{"compound": "cubic F₆MgMnRb₂", "space_group": "Fm3̄m, cubic", "system": "neutral vacancy on the F sublattice, supercell size: 40 atoms", "method": "PBEsol+U", "total spin moment ms of the cell [μB]": 19, "largest atomic spin magnetic moment [μB]": 4.691}
{"compound": "orthorhombic AgAl₇Ca₂", "space_group": "C222, orthorhombic", "system": "Sn atom occupying an Al lattice site (site 4 of 5), 1/21 substitution", "method": "r2SCAN", "remark": "doubtful: it includes the strain energy of another functional's geometry", "substitution energy [eV]": 0.11}
{"compound": "rhombohedral CI₂Y₂", "space_group": "R3̄m, rhombohedral", "method": "PET-OMAD-S+D3(BJ) (machine-learned potential)", "remark": "without LO-TO splitting", "ω_max(Γ) [1/cm]": 454}
{"compound": "MgHgI2", "space_group": "R-3m", "system": "(11-20) surface, 12.3 Å film", "method": "LDA", "ionization potential (IP) [eV]": 5.26}
{"compound": "tetragonal lead diselenide (PbSe₂)", "space_group": "I4/mcm, tetragonal", "system": "vanadium atom occupying a Pb lattice site, doped with 25% vanadium", "method": "TM", "remark": "doubtful: the moment doesn't fit the electron count, so bands are partly filled on this k-mesh", "computed E_LUMO − E_HOMO [eV]": 0.000}
{"compound": "tetragonal palladium tetrafluoride (PdF₄)", "space_group": "I4₁md, tetragonal", "method": "PBEsol+DMFT", "largest lasting magnetic moment of any d shell in the paramagnetic regime [μB]": 0.021, "largest instantaneous d-shell moment m_inst [μB]": 1.032}
{"compound": "A15 Cr₃Rh", "space_group": "Pm3̄n, cubic", "system": "Ca atom occupying a Cr lattice site, 1/24 substitution", "method": "r2SCAN", "remark": "doubtful: the cells may differ in a second way, such as a distortion that only some of them made, so their differences needn't come from the stated change", "substitution energy [eV]": -3.60}
{"compound": "monoclinic F₅GaTi", "space_group": "C2/c, monoclinic", "system": "neutral vacancy on the Ga sublattice, supercell size: 28 atoms", "method": "r2SCAN", "computed max. energy gap near EF [eV]": 2.192, "computed E_LUMO − E_HOMO [eV]": 1.163}